Task: estimate the rev-vdW-DF2 with spin-orbit coupling result for a 3-layer stack of GaSe in AbbA CaaC AccA stacking (sites lettered from the bottom, anions in capitals) (remark: not checked against measurements).
Answer: valence band maximum relative to the vacuum above (at 0.11 of the way from Γ to K) -5.491 eV, share of the valence band maximum on layer 1 from the bottom 28 %, share of the valence band maximum on layer 2 from the bottom 48 %, share of the valence band maximum on layer 3 from the bottom 24 %, conduction band minimum relative to the vacuum above (at Γ) -4.351 eV and share of the conduction band minimum on layer 1 from the bottom 30 %

Task: estimate the rev-vdW-DF2 result for CH2CH2CHC(ads) → CHCH2CHC(ads) + H(ads) on the Ir(211) surface (remark: this method missed its lab check).
Answer: activation barrier from the adsorbed reactant 0.36 eV

Task: estimate the rev-vdW-DF2 result for substitutional Ni at a site 4.4 Å below the Mo(110) surface (remark: this method missed its lab check on pure metals).
Answer: substitution energy (Ni taken from ferromagnetic solid Ni, Mo returned to solid Mo) 0.85 eV

Q: What does GGA-PBEsol give for a symmetric Σ29 (730) [001] tilt boundary in fcc copper (remark: the same calculation in r2SCAN missed its lab check)?
A: The grain boundary energy is 1.134 J/m².

Q: What does PBE0-D3(BJ)//ωB97X-D3(BJ) give for the gas-phase dissociation GaEt3 → GaEt2 + C2H5 (remark: not checked against measurements)?
A: The bond dissociation energy at 0 K is 2.85 eV.

Task: estimate the transition-state theory on r²SCAN+rVV10 result for the reaction Ru(PhEt)(Et-chd·H)* + H2 → RuH(PhEt)(Et-chd·H)* + H* (with that H on an atom that held the fragment) on methylated amorphous SiO2 (a model of SiOCH), with 2.8 Si-CH3 and 1.4 OH per nm², carrying the product of O-H* + Ru(PhEt)(Et-chd) → O-Ru(PhEt)(Et-chd·H)* (1.45 nm² cell, gas at 10 Pa) (remark: not checked against measurements; a by-product's leaving isn't counted; a lower path may exist; a product has no bond to the surface, and might desorb; one patch of a glass that a learned potential made; other bonds change too; the product can fall back, so it assumes a further step that takes 1 s; the slab may have a lower form).
Answer: log10 of the net rate per site in s⁻¹, ignoring competing reactions (150 °C) -11.1, log10 of the net rate per site in s⁻¹, ignoring competing reactions (250 °C) -8.4, log10 of the net rate per site in s⁻¹, ignoring competing reactions (350 °C) -6.8 and log10 of the net rate per site in s⁻¹, ignoring competing reactions (450 °C) -7.0

Q: What does HSE06 on r²SCAN geometries give for an O atom (bonded to 2 Ga and 1 Zn; 3.23 Å from the defect) at an O vacancy holding one H (charge +1; as H on metal; the missing O was bonded to 1 In and 3 Zn; nearest metals Zn at 1.9 Å, Zn at 1.9 Å, Zn at 2.3 Å, In at 2.4 Å and Ga at 3.6 Å) in non-crystalline InGaZnO4 formed by cooling at 270 kelvin per picosecond (remark: such values missed their lab check; a learned potential made the glass)?
A: The quadrupole coupling C_Q of ¹⁷O is 5.75 MHz.

Task: estimate the rev-vdW-DF2 result for the Si-terminated MoSi2(10-11) slab (hexagonal bulk structure) with NH adsorbed.
Answer: net Bader charge on the adsorbate -1.39 e, work function change on adsorption (one adsorbate per 1.07 nm²) -0.33 eV and highest harmonic wavenumber of the adsorbate 3404 cm-1

Task: estimate the HSE06 hybrid DFT result for an Al atom (bonded to 4 O at 1.71 to 1.77 Å; 6.1 Å into the amorphous Al2O3 from the interface) in a stack of Al2O3/In0.5Ga0.5As(001) stack (cation-terminated substrate) (remark: one small model of the interface; the alloy is an ordered stand-in).
Answer: intrinsic-atomic-orbital (IAO) charge of Al (ground state) 1.34 e

Q: What does rev-vdW-DF2//r²SCAN+rVV10 give for the reaction BH3(g) → BH2* + H* (dissociative adsorption) at two neighbouring atoms of a step's edge (bare Si and bare Si) on otherwise H-covered Si(001)-(2×1) with SB steps (nonrebonded) (4.73 nm² cell) (remark: r2SCAN+rVV10 missed its lab check on barriers; a barrierless path may exist; a spin crossing wasn't calculated; the saddle may be that of another motion)?
A: The activation barrier (from the adsorbed state) is 0.00 eV, the transition-state energy (relative to the separated reactants) is -1.25 eV and the reverse barrier is 0.82 eV.

Q: What does LAK give for Sb4Zr5 (space group P63/mcm, hexagonal) (r2SCAN structure)?
A: The ballistic conductance per area (across the (0001) plane) is 0.494 ×10¹⁵ S/m², the ballistic conductance per area (across the (10-10) plane) is 0.321 ×10¹⁵ S/m², the ballistic conductance per area (across the (11-20) plane) is 0.325 ×10¹⁵ S/m² and the ballistic conductance per area (across the (10-11) plane) is 0.452 ×10¹⁵ S/m².

Q: What does r²SCAN+rVV10 give for the reaction F* + RuO4 → RuO4F* (bound by one of its O in the place of that F) on a-Al2O3 surface covered with fluorine at 7.2 atoms/nm² (1.11 nm² cell) (remark: one patch of a glass that a learned potential made; the slab has a lower form)?
A: The Ru-F distance at the transition state (a bond that the reaction forms) is 2.47 Å, the O-Al distance at the transition state (a bond that the reaction forms) is 1.89 Å, the F-Al distance at the transition state (a bond that the reaction breaks) is 2.23 Å, the lower bound on the transition state's imaginary frequency is 127 cm-1 and the zero-point correction to the transition-state energy (relative to the separated reactants) is 0.02 eV.

Q: What does r²SCAN molecular dynamics give for one impact of a neutral 25 eV F atom on fluorinated monoclinic HfO2(-111), with 18.3 F per nm² (incident along the normal, on a line that passes 1.14 Å from F 1.0 Å above the top and 1.30 Å from Hf 0.5 Å below the top, slab at 0 K, depths below the host's highest atom, negative above it) (remark: one trajectory, not a mean)?
A: The depth of the projectile (at 26.7 fs) is 0.08 Å, the depth of the projectile (at 32.2 fs) is 0.60 Å, the depth of the projectile (at 39.6 fs) is 1.19 Å, the depth of the projectile (at 93.7 fs) is 1.92 Å, the depth of the projectile (at 177.8 fs) is 1.31 Å and the depth of the projectile (at 239.6 fs) is 1.87 Å.

Q: What does scalar-relativistic Hartree-Fock give for an isolated system of one neutral chlorine atom and one neutral silver atom (lowest electronic state found, relative to the separate atoms) (remark: not checked against measurements)?
A: The interaction energy (0.6 Å apart) is 845.5 eV, the interaction energy (0.7 Å apart) is 511.9 eV, the interaction energy (0.8 Å apart) is 303.2 eV, the interaction energy (0.9 Å apart) is 182.6 eV, the interaction energy (1 Å apart) is 113.6 eV and the interaction energy (1.1 Å apart) is 72.91 eV.

Q: What does HSE06 hybrid DFT give for the vacancy–germanium complex (Vac_Ga–Ge_Ga) in β-Ga2O3 (in the lowest form on its migration path) (remark: not checked against measurements)?
A: The relaxation volume (charge -2, Fermi level at the valence band top) is 0.3 Å³ and the relaxation volume (charge -2, Fermi level at the conduction band bottom) is -14.5 Å³.

Q: What does ωB97M-V//ωB97X-D3(BJ) give for the gas-phase dissociative electron attachment e⁻ + SnH3(NMe2) → SnH3⁻ + NMe2 (remark: not checked against measurements)?
A: The thermochemical threshold energy at 0 K is 0.65 eV.